{"compound": "AlHf3N", "space_group": "Cmcm", "method": "r2SCAN+rVV10", "ratio of the second-greatest to the greatest of the three principal plasma energies": 0.59, "share of sunlight that a flat surface absorbs [%]": 48, "transmittance of daylight through a film 10 nm thick [%]": 26, "plasmonic quality −ε1/ε2 at 633 nm": 0.00, "reflectance at 633 nm [%]": 49, "contrast of the reflectance between polarisations at 633 nm [points]": 8}
{"compound": "HfSe10Ti4", "space_group": "P-3m1", "method": "r2SCAN+D4", "remark": "only rough, in a semimetal", "ratio of the second-greatest to the greatest of the three principal plasma energies": 1}
{"compound": "Zr4Al2S", "space_group": "C2/m", "method": "r2SCAN+rVV10", "ratio of the second-greatest to the greatest of the three principal plasma energies": 0.66, "share of sunlight that a flat surface absorbs [%]": 47, "transmittance of daylight through a film 10 nm thick [%]": 26, "plasmonic quality −ε1/ε2 at 633 nm": 0.00, "reflectance at 633 nm [%]": 51, "contrast of the reflectance between polarisations at 633 nm [points]": 6}
{"compound": "Hf2N4Y3", "space_group": "P-3m1", "method": "DFT-r2SCAN", "ratio of the second-greatest to the greatest of the three principal plasma energies": 1, "share of sunlight that a flat surface absorbs [%]": 38, "transmittance of daylight through a film 10 nm thick [%]": 56, "plasmonic quality −ε1/ε2 at 633 nm": 1.10, "reflectance at 633 nm [%]": 68, "contrast of the reflectance between polarisations at 633 nm [points]": 3}
{"compound": "BiLaSb", "space_group": "P4/nmm", "method": "r2SCAN+rVV10", "ratio of the second-greatest to the greatest of the three principal plasma energies": 0.97, "share of sunlight that a flat surface absorbs [%]": 40, "transmittance of daylight through a film 10 nm thick [%]": 26, "plasmonic quality −ε1/ε2 at 633 nm": 0.12, "reflectance at 633 nm [%]": 55, "contrast of the reflectance between polarisations at 633 nm [points]": 1}
{"compound": "aurihydrargyrumite (Au6Hg5)", "method": "DFT-r2SCAN", "ratio of the second-greatest to the greatest of the three principal plasma energies": 1, "share of sunlight that a flat surface absorbs [%]": 23, "transmittance of daylight through a film 10 nm thick [%]": 25, "plasmonic quality −ε1/ε2 at 633 nm": 1.32, "reflectance at 633 nm [%]": 80, "contrast of the reflectance between polarisations at 633 nm [points]": 6}
{"compound": "Co2HfPa", "space_group": "P21/m", "method": "DFT-r2SCAN", "ratio of the second-greatest to the greatest of the three principal plasma energies": 0.89, "share of sunlight that a flat surface absorbs [%]": 40, "transmittance of daylight through a film 200 nm thick [%]": 0.00, "plasmonic quality −ε1/ε2 at 555 nm": 0.00, "reflectance at 555 nm [%]": 58, "contrast of the reflectance between polarisations at 555 nm [points]": 2}
{"compound": "Nb4Ni4Si7", "space_group": "I4/mmm", "method": "DFT-r2SCAN", "ratio of the second-greatest to the greatest of the three principal plasma energies": 0.97, "share of sunlight that a flat surface absorbs [%]": 45, "transmittance of daylight through a film 10 nm thick [%]": 25.4, "plasmonic quality −ε1/ε2 at 555 nm": 0.00, "reflectance at 555 nm [%]": 51, "contrast of the reflectance between polarisations at 555 nm [points]": 0}
{"compound": "CuAg7", "space_group": "P4/mmm", "method": "DFT-r2SCAN", "ratio of the second-greatest to the greatest of the three principal plasma energies": 1, "share of sunlight that a flat surface absorbs [%]": 10, "plasmonic quality −ε1/ε2 at 1064 nm": 10.18, "reflectance at 1064 nm [%]": 98, "contrast of the reflectance between polarisations at 1064 nm [points]": 0}
{"compound": "zincblende HgSe", "method": "r2SCAN+rVV10", "remark": "only rough, in a semimetal", "ratio of the second-greatest to the greatest of the three principal plasma energies": 1}
{"compound": "CoPbSi", "space_group": "F-43m", "method": "DFT-r2SCAN", "ratio of the second-greatest to the greatest of the three principal plasma energies": 1, "share of sunlight that a flat surface absorbs [%]": 43, "transmittance of daylight through a film 200 nm thick [%]": 0.00, "plasmonic quality −ε1/ε2 at 555 nm": 0.33, "reflectance at 555 nm [%]": 59, "contrast of the reflectance between polarisations at 555 nm [points]": 0}
{"compound": "PdZn2", "space_group": "Cmm2", "method": "DFT-r2SCAN", "ratio of the second-greatest to the greatest of the three principal plasma energies": 0.86, "share of sunlight that a flat surface absorbs [%]": 30, "transmittance of daylight through a film 10 nm thick [%]": 34, "plasmonic quality −ε1/ε2 at 532 nm": 0.77, "reflectance at 532 nm [%]": 62, "contrast of the reflectance between polarisations at 532 nm [points]": 4}
{"compound": "FeMoTa4", "space_group": "P-3m1", "method": "DFT-r2SCAN", "ratio of the second-greatest to the greatest of the three principal plasma energies": 0.92, "share of sunlight that a flat surface absorbs [%]": 33, "transmittance of daylight through a film 10 nm thick [%]": 17, "plasmonic quality −ε1/ε2 at 633 nm": 0.26, "reflectance at 633 nm [%]": 64, "contrast of the reflectance between polarisations at 633 nm [points]": 1}
{"compound": "BiTi2Zr", "space_group": "P42/mmc", "method": "r2SCAN+rVV10", "ratio of the second-greatest to the greatest of the three principal plasma energies": 0.61, "share of sunlight that a flat surface absorbs [%]": 44, "transmittance of daylight through a film 200 nm thick [%]": 0.00, "plasmonic quality −ε1/ε2 at 555 nm": 0.06, "reflectance at 555 nm [%]": 52, "contrast of the reflectance between polarisations at 555 nm [points]": 9}
{"compound": "PrSbTe", "space_group": "P4/nmm", "method": "DFT-r2SCAN", "ratio of the second-greatest to the greatest of the three principal plasma energies": 1, "share of sunlight that a flat surface absorbs [%]": 52, "transmittance of daylight through a film 200 nm thick [%]": 1, "plasmonic quality −ε1/ε2 at 555 nm": 0.00, "reflectance at 555 nm [%]": 27, "contrast of the reflectance between polarisations at 555 nm [points]": 10}
{"compound": "C2TaZr", "space_group": "I41/amd", "method": "DFT-r2SCAN", "ratio of the second-greatest to the greatest of the three principal plasma energies": 1, "share of sunlight that a flat surface absorbs [%]": 45, "transmittance of daylight through a film 200 nm thick [%]": 0.00, "plasmonic quality −ε1/ε2 at 555 nm": 0.00, "reflectance at 555 nm [%]": 25, "contrast of the reflectance between polarisations at 555 nm [points]": 2}
{"compound": "Sn2TmZn", "space_group": "P4/nmm", "method": "DFT-r2SCAN", "ratio of the second-greatest to the greatest of the three principal plasma energies": 1, "share of sunlight that a flat surface absorbs [%]": 38, "transmittance of daylight through a film 10 nm thick [%]": 16, "plasmonic quality −ε1/ε2 at 800 nm": 0.00, "reflectance at 800 nm [%]": 52, "contrast of the reflectance between polarisations at 800 nm [points]": 1}
{"compound": "HfIrTi", "space_group": "Imma", "method": "DFT-r2SCAN", "ratio of the second-greatest to the greatest of the three principal plasma energies": 0.88, "share of sunlight that a flat surface absorbs [%]": 43, "transmittance of daylight through a film 200 nm thick [%]": 0.00, "plasmonic quality −ε1/ε2 at 555 nm": 0.00, "reflectance at 555 nm [%]": 53, "contrast of the reflectance between polarisations at 555 nm [points]": 3}
{"compound": "HfPt6Ta", "space_group": "P63/mmc", "method": "DFT-r2SCAN", "ratio of the second-greatest to the greatest of the three principal plasma energies": 1, "share of sunlight that a flat surface absorbs [%]": 44, "transmittance of daylight through a film 200 nm thick [%]": 0.00, "plasmonic quality −ε1/ε2 at 555 nm": 0.00, "reflectance at 555 nm [%]": 50, "contrast of the reflectance between polarisations at 555 nm [points]": 3}
{"compound": "MoTe4Ti4", "space_group": "I4/m", "method": "r2SCAN+rVV10", "remark": "only rough, in a semimetal", "ratio of the second-greatest to the greatest of the three principal plasma energies": 0.89}
{"compound": "CuSnTi", "space_group": "P63mc", "method": "r2SCAN+rVV10", "ratio of the second-greatest to the greatest of the three principal plasma energies": 0.45, "share of sunlight that a flat surface absorbs [%]": 51, "transmittance of daylight through a film 10 nm thick [%]": 31, "plasmonic quality −ε1/ε2 at 633 nm": 0.00, "reflectance at 633 nm [%]": 45, "contrast of the reflectance between polarisations at 633 nm [points]": 5}
{"compound": "Ta3Ti", "space_group": "Amm2", "method": "DFT-r2SCAN", "ratio of the second-greatest to the greatest of the three principal plasma energies": 0.81, "share of sunlight that a flat surface absorbs [%]": 35, "transmittance of daylight through a film 200 nm thick [%]": 0.00, "plasmonic quality −ε1/ε2 at 555 nm": 0.00, "reflectance at 555 nm [%]": 44, "contrast of the reflectance between polarisations at 555 nm [points]": 4}
{"compound": "Y2Mo2Si2C", "space_group": "C2/m", "method": "DFT-r2SCAN", "ratio of the second-greatest to the greatest of the three principal plasma energies": 1, "share of sunlight that a flat surface absorbs [%]": 48, "transmittance of daylight through a film 10 nm thick [%]": 23, "plasmonic quality −ε1/ε2 at 633 nm": 0.00, "reflectance at 633 nm [%]": 50, "contrast of the reflectance between polarisations at 633 nm [points]": 11}
{"compound": "Mg2PPd6", "space_group": "Immm", "method": "DFT-r2SCAN", "ratio of the second-greatest to the greatest of the three principal plasma energies": 0.94, "share of sunlight that a flat surface absorbs [%]": 39, "transmittance of daylight through a film 10 nm thick [%]": 37, "plasmonic quality −ε1/ε2 at 633 nm": 0.54, "reflectance at 633 nm [%]": 58, "contrast of the reflectance between polarisations at 633 nm [points]": 4}